First-principles data

NpB2Si (R-3m)
functional: GGA-PBEsol
formation energy per atom: 0.4 eV atom⁻¹